DFT results

Task: estimate the r2SCAN+rVV10 result for the reaction Ta(NtBu)(NMe2)3 → Ta(NtBu)(NMe2)2* + NMe2* (Ta(NtBu)(NMe2)3 = (tert-butylimido)tris(dimethylamido)tantalum) at a full inhibitor layer of (dimethylamino)trimethylsilane (bound by SiMe3(NMe2) → SiC5H14N* + ½ H2; 2.0 per nm²) on clean (110) surface of tungsten (simulation cell cross-section 1.48 nm²) (remark: the inhibitors move aside, over an unknown barrier).
Answer: Bader partial charge on the reacting W atom in the transition-state structure 0.22 e, Bader partial charge on the reacting Ta atom in the transition-state structure 2.41 e and Bader partial charge on the reacting N atom in the transition-state structure -1.15 e

Q: What does r²SCAN give for fcc Cu Σ9 (221)[1$\bar{1}$0] symmetrical tilt grain boundary with N impurity (Cu-site substitution in the boundary plane, coverage one solute per 0.77 nm²) (remark: this method missed its lab check)?
A: The solute binding energy relative to an interstitial site in bulk Cu, negative if bound is -0.14 eV.

Q: What does transition-state theory on r2SCAN+rVV10 give for benzoic acid adsorbed on amorphous Al2O3 with 7.2 OH per nm² (1.11 nm² cell, gas at 10 Pa) (remark: not checked against measurements; includes a surface proton's move; one patch of a glass that a learned potential made; the slab has a lower form)?
A: The log10 of the equilibrium fractional coverage by the intact molecule at 250 °C, ignoring reactions is 0.0.

Task: estimate the r²SCAN result for an O atom (bonded to 2 In, 1 Ga and 1 Zn at 1.93 to 2.18 Å) in amorphous oxide with a metal composition of In:Ga:Zn = 4:2:3 (defect-free, melt-quenched sample 1) (remark: such values missed their lab check; a learned potential made the glass).
Answer: C_Q (e²qQ/h) of ¹⁷O 2.68 MHz and electric field gradient asymmetry parameter 0.30

Q: What does r2SCAN+rVV10 give for Ce:Hf$_{0.5}$Zr$_{0.5}$O$_2$ in the non-polar Pbcn phase, 6.25% Ce on cation sites (coherent with the (111) plane of the polar phase at +3% biaxial strain, in its own most stable orientation, one SQS supercell (Hf$_{15}$Zr$_{15}$Ce$_2$O$_{64}$))?
A: The effective coordination number of cerium is 5.9, the mean bond length of cerium atoms is 2.246 angstrom, the effective coordination number of hafnium is 5.8, the mean bond length of hafnium atoms is 2.094 angstrom, the effective coordination number of zirconium is 5.8 and the mean bond length of zirconium atoms is 2.106 angstrom.

Q: What does RPBE give for B at the symmetric [1$\bar{1}$00] tilt grain boundary with (11$\bar{2}$2) boundary plane in hcp Ru (solute coverage of one atom per 0.95 nm²) (remark: the same calculation in r2SCAN missed its lab check)?
A: The solute trapping energy at the most stable trap site relative to an interstitial site in bulk Ru, negative if trapped is -1.41 eV.

Task: estimate the r2SCAN on r2SCAN+rVV10 geometries result for a surface Hf atom (bonded to 6 O, and to O of the adsorbate; 2.3 Å below the adsorbate-free surface's top heavy atom; one of 2 alike) beside intact adsorbed MeCHO on am-HfO$_2$ with a surface OH concentration of 6.7 per nm² (coverage 0.84 × 10¹⁴ cm⁻²) (remark: one small patch, and a learned potential made the glass; a bond of the surface opens).
Answer: atoms-in-molecules (AIM) charge on Hf in the ground state 2.67 e, q$_{Bader}$(Hf) with the core hole (hole charge included) 2.82 e and initial-state Hf 4f7/2 CLS range over like atoms (max − min) 0.20 eV

Task: estimate the r2SCAN+rVV10 with HSE06 band edges result for Co on Cd's site in wurtzite CdS in P63mc (remark: this method missed its lab check).
Answer: highest stable charge state 1 e and lowest stable net charge 0.00 e

Q: What does r2SCAN+rVV10 give for the reaction O-H* + MoCl5 → O-MoCl4* + HCl at a full inhibitor layer of butylphosphonic acid (bound by BuPO3H2 + OH* → PC4H10O3* + H2O; 3.4 per nm²), less one molecule per cell, on amorphous SiO$_2$ film surface with an areal OH density of 4.1/nm² (simulation cell cross-section 1.45 nm²) (remark: not checked against measurements; one patch of a glass that a learned potential made; the separated products may be too high; the slab has a lower form)?
A: The reaction energy to the fully separated products, referenced to the separated reactants is -0.59 eV.

Task: estimate the GGA-PBEsol result for the A step (close-packed, with a square microfacet) on the (111) surface of Al in Fm-3m (unreconstructed, one layer high, from the vicinal (335) surface with terraces 9.0 Å wide) (remark: such dipoles came out smaller than the few measured ones).
Answer: step dipole moment per repeat unit (positive when it reduces the work function) -0.061 D

Q: What does ωB97M-V//ωB97X-D3(BJ) give for gaseous W(CO)(NH3)⁻ (anion of: ammine(carbonyl)tungsten) (remark: spin-contaminated)?
A: The ground-state multiplicity is 4.

Task: estimate the DD-PBE0 on HSE06 geometries result for hydrogen at an interstitial site complexed with a nitrogen-on-oxygen substitution in bixbyite In$_2$O$_3$ (charge +1, spin 1/2, about C1 symmetry, nucleus: In with 5 O at 2.14 to 2.32 Å and 1 N at 2.15 Å, 2.15 Å from the atom with the most spin) (remark: this charge is never the stable one; the isotropic part lacks core polarization).
Answer: indium-115 isotropic HFC constant -195 MHz and axial component of the ¹¹⁵In hyperfine tensor, (A∥ − a$_{iso}$)/2 -2.93 MHz

Q: What does rev-vdW-DF2//r2SCAN+rVV10 give for the reaction 1/2 Br2(g) → Br(surface) on initially bare Si0.5Ge0.5(100), with buckled dimers (p(2×2)), after adsorbing 9.8 Br per nm² (1.23 nm^2 surface supercell) (remark: r2SCAN+rVV10 missed its lab check on metals; a rebuilt layer, which a real surface needn't reach; one random arrangement of the alloy)?
A: The mean differential reaction energy over the range from zero to this coverage is -1.56 eV and the coverage-averaged reaction energy, 8.2 nm⁻² → this coverage is -0.88 eV.

Task: estimate the PBEsol ΔSCF on r2SCAN+rVV10 geometries result for a Xe atom (no bond to the surface) of reacted XeF2 (split into Xe (with no bond to the surface) and 2 × F (on Si)) on clean Si-Co-Si trilayer-terminated CoSi$_2$(111) (coverage 0.91 × 10¹⁴ cm⁻²) (remark: not checked against measurements; other products may be lower).
Answer: Xe 3d5/2 chemical shift from xenon bonded to 2 F in the free XeF$_2$ molecule, vacuum-referenced by adding the adsorbate-free surface's work function -4.58 eV

Task: estimate the ωB97M-V//ωB97X-D3(BJ) result for the SiH$_3$⁺ + In dissociation channel of gaseous In(SiH$_3$)⁺ (remark: not checked against measurements).
Answer: dissociation energy (T = 0 K) 2.87 eV

Q: What does CCSD(T)//ωB97X-D3(BJ) give for the gas-phase ligand exchange TiCl4 + Al(C2H5)3 → Ti(C2H5)Cl3 + Al(C2H5)2Cl (remark: not checked against measurements)?
A: The ΔH$_r$(T = 298 K) is -35.1 kJ/mol.

Q: What does r2SCAN+SOC give for Ti2Ni-type Hf$_2$Rh (structure optimized with r2SCAN)?
A: The ρ₀ × λ, isotropic constant electron mean free path is 24.1 ×10⁻¹⁶ Ω m².

Task: estimate the r²SCAN result for InP in F$\bar{4}$3m (pulled along [100] under a steady isostatic pressure of 8 GPa, otherwise free to deform, stress and strain zeroed after pressurization) (remark: past the first instability in r2SCAN).
Answer: ΔV/V$_0$ at 20% tensile strain 4.8 %, ΔV/V$_0$ at 22.5% tensile strain 5.6 %, ΔV/V$_0$ at 25% tensile strain 6.5 %, ΔV/V$_0$ at 27.5% tensile strain 7.1 %, ΔV/V$_0$ at 30% tensile strain 7.3 % and ΔV/V$_0$ at 32.5% tensile strain 7.1 %

Q: What does ωB97X-D3(BJ) give for the homogeneous gas reaction RhCl3 + SiH3 → RhCl2 + SiH3Cl (abstraction route) (remark: a ground state's spin is unsure)?
A: The Rh–Cl bond distance (reacting bond, first reactant) is 2.16 angstrom, the first-reactant Mayer bond order for the Rh–Cl bond that undergoes reaction is 1.09 and the Hirshfeld charge of Rh in the first reactant is 0.47 e.

Q: What does scalar-relativistic ωB97M-V give for the Sc + Pt system (two neutral atoms in free space) (lowest-lying state found, central collision (b = 0), energy in the centre-of-mass frame) (remark: not checked against measurements)?
A: The r$_{min}$(E = 300 eV) is 0.853 angstrom, the r$_{min}$(E = 1000 eV) is 0.632 angstrom and the r$_{min}$(E = 3000 eV) is 0.4497 angstrom.

Q: What does r2SCAN ΔSCF on r2SCAN+rVV10 geometries give for a Cl atom (bonded to B, and to Zn of the surface) of intact adsorbed BCl3 on am-InGaZnO$_4$ with a surface OH concentration of 6.9 per nm² (coverage 0.86 × 10¹⁴ cm⁻²) (remark: its lab check passed, but had no case like this; one small patch, and a learned potential made the glass; the surface is metastable, as it has a lower form; a bond of the surface opens)?
A: The Cl 2p3/2 core-level binding energy (CLBE, from the surface's pre-adsorption vacuum level, aligned to one measured peak) is 204.00 eV.

Task: estimate the r2SCAN+rVV10//rev-vdW-DF2 result for acetylacetonate transfer from adsorbed Al(CH$_3$CH(CH$_2$)CH$_3$)(acac) to the Al/Sc-terminated Al$_3$Sc(111) surface leaving adsorbed Al(CH$_3$CH(CH$_2$)CH$_3$) (acac: acetylacetonate) (remark: the same calculation in rev-vdW-DF2 missed its lab check; DFT didn't follow the whole path).
Answer: intrinsic activation energy of the surface step, from the adsorbed reactant 0.59 eV

Task: estimate the LAK on r2SCAN geometries result for an O atom (bonded to 3 In and 1 Ga; 2.82 Å from the defect) at an O vacancy (charge 0; the missing O was bonded to 3 In and 1 Ga; nearest metals In at 1.9 Å, In at 2.2 Å, In at 2.5 Å, Ga at 3.1 Å and Ga at 3.5 Å) in amorphous ternary oxide containing indium and gallium in a mole ratio of 3 to 1 (remark: such values missed their lab check; a learned potential made the glass; it may ionize in a larger cell; includes a lasting rearrangement of the glass).
Answer: C_Q (e²qQ/h) of ¹⁷O -2.63 MHz

Q: What does harmonic transition-state theory on RPBE//rev-vdW-DF2 give for *SiI$_2$ → *SiI + *I on t-MoSi$_2$(112) (tetragonal phase, Si-terminated)?
A: The log10 of the reactive uptake coefficient per gas-surface collision at T = 300 °C is 0.0.